DFT results

According to DFT-HSE06, KYTe2 in R-3m has a calculated direct gap E_g^dir of 3.02 eV, a bandgap calculated with spin–orbit coupling (SOC) of 1.66 eV and a calculated direct gap E_g,dir with spin-orbit coupling included of 2.69 eV.
At the DFT-r2SCAN level, CeCo4B4 in P42/nmc shows a Ce 5d orbital occupancy per atom of 2.6, a DOS-weighted average of E − E_F over occupied Ce 5d states of -3.91 eV, a Ce 4f orbital occupancy per atom of 1.0, a DOS-weighted average of E − E_F over occupied Ce 4f states of -1.41 eV, a Co 3d orbital occupancy per atom of 7.8 and a DOS-weighted average of E − E_F over occupied Co 3d states of -2.54 eV.
According to DFT-r2SCAN, PuNi₂Cs₂S₄ in C2/m, no. 12 has a calculated band-gap energy of 0.00 eV.
At the r2SCAN+U level, CoFe₃Sb₂P₆O₂₄ in R3, no. 146 shows a B/G ratio of 1.88, a longitudinal elastic wave velocity (v_l) of 5.11 km/s, a shear-wave speed c_s of 2.85 km/s, an average speed of sound of 3.17 km/s, a T_D of 400 K and a theoretical minimum κ_L of 1.1 W m⁻¹ K⁻¹.
At the r2SCAN+rVV10 level, ZrAu₃Te₄ in P-43m, no. 215 shows a volume of 29.3 Å³/atom.
According to DFT-r2SCAN, TbNd₂Na₃S₆ in C2/m, no. 12 has a CBM effective mass of 0.55 mₑ.
According to DFT-r2SCAN, Ti5Rh4Ga in P4/mmm has a Ti 3d orbital occupancy per atom of 2.8, a DOS-weighted average of E − E_F over occupied Ti 3d states of -2.52 eV, a Rh 4d orbital occupancy per atom of 8.3, a DOS-weighted average of E − E_F over occupied Rh 4d states of -3.51 eV, a Ga 4s orbital occupancy per atom of 1.2 and a DOS-weighted average of E − E_F over occupied Ga 4s states of -7.38 eV.
Experiment gives Na7Al(CO3)2(HCO3)2F4 (P-1) a density of 2.56 g/cm³ (barentsite, measured specific gravity). According to DFT-r2SCAN, Na₇Al(CO₃)₂(HCO₃)₂F₄ in P-1, no. 2 has an energy above the ground-state hull of 0.0 meV per atom, a cohesive energy of 4.94 eV atom⁻¹ and a density ρ of 2.60 g/cc.
According to DFT-r2SCAN, Sn₄Pt₃RhCa₂ in P-4m2, no. 115 has a mean net atomic charge of Ca from Bader analysis of 1.47 e, a mean net atomic charge of Rh from Bader analysis of -0.66 e, a mean net atomic charge of Pt from Bader analysis of -1.39 e and a mean net atomic charge of Sn from Bader analysis of 0.48 e.
At the DFT-r2SCAN level, InZr₄MgN₂ in P-6m2, no. 187 shows a worst-axis ρ_0λ of 25.3 ×10⁻¹⁶ Ω m².
According to r2SCAN+U, Co₂P₃O₁₀ in P-1, no. 2 has a volume of 15.0 Å³/atom.
According to DFT-r2SCAN, HfSc₃Tl₃S₈ in R-3m, no. 166 has an energy above the ground-state hull of 0.0 meV per atom, a cohesive energy of 4.87 eV atom⁻¹, a density ρ of 5.35 g/cc and a ΔE_f with SOC of -1.619 eV atom⁻¹.
According to DFT-r2SCAN, La2MgIn8 in P4/mmm has a σ_abs/V for a small spherical nanoparticle in water at λ = 400–700 nm of 16 μm²/μm³ and a σ_abs/V for a small spherical nanoparticle in water at λ = 700–1350 nm of 3.0 μm²/μm³.
According to DFT-r2SCAN, CdNaCs₂F₆ in Fm-3m, no. 225 has a Cs 5p orbital occupancy per atom of 5.9, a DOS-weighted average of E − E_F over occupied Cs 5p states of -4.67 eV, a Cd 4d orbital occupancy per atom of 9.8, a DOS-weighted average of E − E_F over occupied Cd 4d states of -5.72 eV, a F 2p orbital occupancy per atom of 5.7 and a DOS-weighted average of E − E_F over occupied F 2p states of -1.45 eV.
According to r2SCAN+rVV10, C₇H₁₄CdN₂O₁₁P₂ in P-1, no. 2 has a calculated direct gap E_g^dir of 2.92 eV.
At the DFT-r2SCAN level, Al₂Fe₂CaC in P4/mmm, no. 123 shows a bulk modulus of 101 GPa.